| compound | space group | case | method | longest As bond length in the first coordination shell [Å] | mean strain normal to the load axis [%] |
|---|---|---|---|---|---|
| Al3As2Sb | No. 44 | +1% uniaxial strain along [010] | DFT (PBEsol) | 2.487 | -0.264 |